Simulation summary

Compound; System; Theory; Remark; Result
amorphous form of In2O3; In atom (bonded to 5 O at 2.06 to 2.30 Å), undefected host, quenched structure no. 5; r²SCAN; "such values missed their lab check, which had only other elements; a learned potential made the glass"; "quadrupole coupling C_Q of ¹¹⁵In 203 MHz; field-gradient asymmetry η 0.58"
amorphous In-Ga-O with In:Ga = 2:1; "In atom (bonded to 6 O; 3.50 Å from the defect) at interstitial H (charge +1; as a hydroxyl; nearest metals In at 2.5 Å, In at 2.5 Å, In at 2.6 Å, In at 2.9 Å and Ga at 3.0 Å)"; r²SCAN; "such values missed their lab check, which had only other elements; a learned potential made the glass"; "quadrupole coupling C_Q of ¹¹⁵In -242 MHz; field-gradient asymmetry η 0.62"
amorphous In-Zn-O with In:Zn = 1:2; "In atom (bonded to 5 O; 3.93 Å from the defect) at an O vacancy (charge 0; the missing O was bonded to 2 In and 2 Zn; nearest metals In at 1.5 Å, Zn at 1.9 Å, Zn at 2.4 Å, In at 2.5 Å and Zn at 2.9 Å)"; r²SCAN; "such values missed their lab check, which had only other elements; a learned potential made the glass; includes a lasting rearrangement of the glass"; "quadrupole coupling C_Q of ¹¹⁵In 103 MHz; field-gradient asymmetry η 0.45"
amorphous In-Ga-Zn oxide (In:Ga:Zn = 10:1:1); "In atom (bonded to 5 O; 3.75 Å from the defect) at an O vacancy (charge 0; the missing O was bonded to 3 In; nearest metals In at 2.1 Å, In at 2.2 Å, In at 2.8 Å, In at 3.6 Å and In at 3.6 Å)"; HSE06 on r2SCAN geometries; "such values missed their lab check, which had only other elements; a learned potential made the glass; it may ionize in a larger cell; includes a lasting rearrangement of the glass"; quadrupole coupling C_Q of ¹¹⁵In -179 MHz
amorphous 3:1:2 indium-gallium-zinc oxide; "In atom (bonded to 5 O; to 6 O without the defect; 2.28 Å from the defect) at an O vacancy with one H 2.3 Å away (charge -1; as H on metal; the missing O was bonded to 3 In and 1 Ga; the metals nearest to the vacant site are Ga at 1.8 Å, In at 2.1 Å, In at 2.3 Å, In at 2.7 Å and Zn at 3.0 Å)"; r²SCAN; "such values missed their lab check, which had only other elements; a learned potential made the glass; the structure isn't a minimum in HSE06; it may ionize in a larger cell; metals trap two of the electrons, and in HSE06 such forms are almost never as stable as charge +1; the sign means little, as η is near 1"; "quadrupole coupling C_Q of ¹¹⁵In -113 MHz; field-gradient asymmetry η 0.95"
amorphous In-Zn-O with In:Zn = 2:1; In atom (bonded to 5 O at 2.05 to 2.19 Å), undefected host, quenched structure no. 7; HSE06 on r2SCAN geometries; "such values missed their lab check, which had only other elements; a learned potential made the glass; the sign means little, as η is near 1"; quadrupole coupling C_Q of ¹¹⁵In 204 MHz
amorphous In-Zn-O with In:Zn = 1:5; "In atom (bonded to 5 O; 3.62 Å from the defect) at an O vacancy holding two H (charge 0; as two H on metals; the missing O was bonded to 4 Zn; nearest metals Zn at 1.9 Å, Zn at 1.9 Å, Zn at 2.3 Å, Zn at 2.4 Å and Zn at 3.1 Å)"; r²SCAN; "such values missed their lab check, which had only other elements; a learned potential made the glass"; "quadrupole coupling C_Q of ¹¹⁵In 144 MHz; field-gradient asymmetry η 0.38"
amorphous 4:1:1 indium-gallium-zinc oxide; "In atom (bonded to 6 O; 3.14 Å from the defect) at an O vacancy (charge +2; the missing O was bonded to 2 In and 1 Zn; nearest metals In at 2.3 Å, Zn at 2.4 Å, In at 2.6 Å, Zn at 2.9 Å and In at 3.1 Å)"; HSE06 on r2SCAN geometries; "such values missed their lab check, which had only other elements; a learned potential made the glass"; quadrupole coupling C_Q of ¹¹⁵In 141 MHz
a-InGaZnO4 model prepared by cooling at 270 K/ps; "In atom (bonded to 5 O; to 6 O without the defect; 3.43 Å from the defect) at an O vacancy holding one H (charge -1; as H on metal; the missing O was bonded to 1 In, 1 Ga and 2 Zn; nearest metals Ga at 1.7 Å, Zn at 1.9 Å, In at 2.1 Å, Zn at 2.2 Å and Zn at 3.4 Å)"; LAK on r2SCAN geometries; "such values missed their lab check, which had only other elements; a learned potential made the glass; metals trap two of the electrons, and in HSE06 such forms are almost never as stable as charge +1"; quadrupole coupling C_Q of ¹¹⁵In -256 MHz
amorphous 2:1:3 indium-gallium-zinc oxide; "In atom (bonded to 6 O; to 5 O without the defect; 2.72 Å from the defect) at interstitial H (charge -1; as a hydroxyl; nearest metals Zn at 2.5 Å, Zn at 2.6 Å, Zn at 2.6 Å, Ga at 2.7 Å and In at 2.7 Å)"; r²SCAN; "such values missed their lab check, which had only other elements; a learned potential made the glass; it may ionize in a larger cell; metals trap two of the electrons, and in HSE06 such forms are almost never as stable as charge +1"; "quadrupole coupling C_Q of ¹¹⁵In 279 MHz; field-gradient asymmetry η 0.14"
amorphous In-Zn-O with In:Zn = 5:1; "In atom (bonded to 5 O; 2.58 Å from the defect) at interstitial H (charge +1; as a hydroxyl; nearest metals In at 2.6 Å, In at 2.6 Å, In at 2.6 Å, In at 2.8 Å and Zn at 2.8 Å)"; r²SCAN; "such values missed their lab check, which had only other elements; a learned potential made the glass; includes a lasting rearrangement of the glass"; "quadrupole coupling C_Q of ¹¹⁵In 127 MHz; field-gradient asymmetry η 0.62"
amorphous In-Ga oxide (In:Ga = 1:2); "In atom (bonded to 6 O; 3.92 Å from the defect) at an O vacancy holding two H (charge 0; as two H on metals; the missing O was bonded to 2 Ga; nearest metals Ga at 1.7 Å, Ga at 1.9 Å, Ga at 2.6 Å, In at 3.4 Å and In at 3.5 Å)"; LAK on r2SCAN geometries; "such values missed their lab check, which had only other elements; a learned potential made the glass; includes a lasting rearrangement of the glass"; quadrupole coupling C_Q of ¹¹⁵In -267 MHz